First-principles data

Ca1 F6 Na2 Zn1 (Fm$\bar{3}$m, cubic) / DFT-HSE06 / lowest optical phonon at the zone centre (negative if imaginary) -135.8 cm⁻¹
Ge1 N4 Sc2 Zn1 (I$\bar{4}$, tetragonal), +1.6% biaxial strain in the (110) plane / DFT-r2SCAN / lowest optical phonon at the zone centre (negative if imaginary) 172.3 cm⁻¹ / mean electronic relative permittivity 6.101 / long-wavelength refractive index (mean over directions) 2.470
Al3 As2 Sb1 (I$\bar{4}$m2, tetragonal), at 6 GPa / DFT-PBEsol / lowest optical phonon at the zone centre (negative if imaginary) 54.04 cm⁻¹ / mean lattice thermal conductivity at 300 K 21.39 W/(m K) / lattice thermal conductivity across the c axis at 300 K 24.59 W/(m K) / mean lattice thermal conductivity at 300 K with a single isotope of each element 21.56 W/(m K)
BaCoSiO6 (P312) / SevenNet-l3i5 (machine-learned potential) (remark: not the ground state) / lowest optical phonon at the zone centre (negative if imaginary) 83.68 cm⁻¹
Ge2 Lu1 O8 Ta1 (I$\bar{4}$, tetragonal) / DFT-PBEsol / lowest optical phonon at the zone centre (negative if imaginary) 132.7 cm⁻¹ / mean electronic relative permittivity 5.013 / mean lattice thermal conductivity at 300 K 6.976 W/(m K) / lattice thermal conductivity across the c axis at 300 K 7.762 W/(m K) / mean lattice thermal conductivity at 300 K with a single isotope of each element 7.007 W/(m K) / long-wavelength refractive index (mean over directions) 2.239
Br2 Cd1 I2 Pb1 (C2/m, monoclinic), +2.25% shear strain between [010] and [001] / PET-OMat-S+D3(BJ) (machine-learned potential) / lowest optical phonon at the zone centre (negative if imaginary) 29.70 cm⁻¹
Al3 As4 Cd4 Ga1 O4 (P1, triclinic) / MACE-MPA-0 (machine-learned potential) / lowest optical phonon at the zone centre (negative if imaginary) 46.22 cm⁻¹
Mg3 S5 Zn2 (R3m, rhombohedral), on the lattice of Cd3Zn2S5 / DFT-PBEsol / lowest optical phonon at the zone centre (negative if imaginary) 47.53 cm⁻¹ / mean electronic relative permittivity 4.885 / long-wavelength refractive index (mean over directions) 2.210 / birefringence (extraordinary less ordinary index) -0.044
Ca1 Sn1 Zn1 (P6$_{3}$mc, hexagonal), at 1.5 GPa / DFT (LDA) / lowest optical phonon at the zone centre (negative if imaginary) 96.31 cm⁻¹
F6 Mg1 Ti1 (Fm$\bar{3}$m, cubic) / AM05 / lowest optical phonon at the zone centre (negative if imaginary) 18.38 cm⁻¹ / mean electronic relative permittivity 2.215 / long-wavelength refractive index (mean over directions) 1.488 / birefringence (extraordinary less ordinary index) 0.000
Ga3 Ir1 Rh2 (P4/mmm, tetragonal) / DFT-HSE06 / lowest optical phonon at the zone centre (negative if imaginary) 71.25 cm⁻¹
F7 Rb1 Sc2 (Cmmm, orthorhombic) / PET-MAD-S 1.6 (machine-learned potential) / lowest optical phonon at the zone centre (negative if imaginary) 79.21 cm⁻¹
Ag2 Ca1 Se1 Te1 (P3m1, trigonal) / DFT-r2SCAN / lowest optical phonon at the zone centre (negative if imaginary) 54.99 cm⁻¹
CsRb5Au2Br4 (C2/m), -1.5% biaxial strain in the (001) plane / DFT-r2SCAN / lowest optical phonon at the zone centre (negative if imaginary) 33.15 cm⁻¹ / mean electronic relative permittivity 2.803 / long-wavelength refractive index (mean over directions) 1.674
C2 Ga1 Si1 Zr4 (P$\bar{6}$m2, hexagonal) / DFT-PBEsol / lowest optical phonon at the zone centre (negative if imaginary) 75.97 cm⁻¹
Al2 Bi1 La1 O6 (R3, rhombohedral), +3% biaxial strain in the (0001) plane, other dimensions held / DFT-PBEsol / lowest optical phonon at the zone centre (negative if imaginary) 76.33 cm⁻¹ / mean electronic relative permittivity 5.510 / long-wavelength refractive index (mean over directions) 2.347
Fe1 Nb1 V2 (P4/mmm, tetragonal) / MACE-MPA-0 (machine-learned potential) / lowest optical phonon at the zone centre (negative if imaginary) 126.8 cm⁻¹
In1 Mn1 P1 (P4/nmm, tetragonal) / DFT-PBEsol / lowest optical phonon at the zone centre (negative if imaginary) 87.04 cm⁻¹
tetragonal Fe$_{2}$B (I4/mcm, tetragonal), at 4 GPa / MACE-MPA-0 (machine-learned potential) / lowest optical phonon at the zone centre (negative if imaginary) 79.81 cm⁻¹
RaSrBiAsO6 (R3) / PET-MAD-S 1.6 (machine-learned potential) / lowest optical phonon at the zone centre (negative if imaginary) 55.07 cm⁻¹
Br4 Hg1 Li2 (P$\bar{4}$2m, tetragonal) / DFT-r2SCAN / lowest optical phonon at the zone centre (negative if imaginary) 35.11 cm⁻¹ / mean electronic relative permittivity 3.337 / long-wavelength refractive index (mean over directions) 1.827 / birefringence (extraordinary less ordinary index) 0.014
Pt5 Ru1 (Cmmm, orthorhombic) / DFT-HSE06 / lowest optical phonon at the zone centre (negative if imaginary) 95.48 cm⁻¹
Nb1 Ru2 Ta1 (P4/mmm, tetragonal) / DFT-PBEsol / lowest optical phonon at the zone centre (negative if imaginary) 110.6 cm⁻¹
Ga3AsBi2 (Cmc21) / DFT-PBEsol (remark: metallic, and in good metals electrons carry most of the heat; the lattice part leaves out scattering by electrons, so may be too high) / lowest optical phonon at the zone centre (negative if imaginary) 25.33 cm⁻¹ / mean lattice thermal conductivity at 300 K 5.642 W/(m K) / mean lattice thermal conductivity at 300 K with a single isotope of each element 5.664 W/(m K)